Simulation summary

compound & symmetry & case & functional & remark & result \\
\hline
Hf$_2$N$_2$O & #15 & biaxial ε$_∥$ = -1%, (001) plane & SevenNet-0 (machine-learned potential) & - & volume 13 Å³ per atom \\
TiSiC$_2$ & #8 & using the HfSiC$_2$ cell parameters & TPSS & - & mean electron mass 0.97 electron masses \\
Mg2SnSiN4 & I-4 & - & PBE & - & energy of formation -0.7 eV per atom \\
Al3P2As & P3m1 & -1% uniaxial strain along [0001] & PBEsol & - & lattice constant a 3.926 Å; lattice constant c 9.499 Å; density 2.852 g/cm³; mean distance to the nearest neighbour 2.374 Å; shortest distance from P to its first shell of neighbours 2.358 Å; longest distance from P to its first shell of neighbours 2.386 Å \\
rock-salt indium nitride & #225 & +1.5% (001) biaxial strain, out-of-plane dimension fixed & GFN1-xTB (tight binding) & - & lowest optical phonon at the zone centre (negative if imaginary) 227.2 cm⁻¹ \\
Sn$_2$Zn$_3$Pt$_3$ & #6 & - & BLYP & doubtful: it relaxed to a cell whose proportions differ from the given one's by over 8% & energy of formation -0.3 eV per atom \\
CoLiNaF$_4$ & #91 & - & PBE+U & - & net moment 0.0 μB per atom \\
PdCo$_3$ & #166 & - & LDA & doubtful: it includes the strain energy of another functional's geometry & energy of formation 0.1 eV per atom \\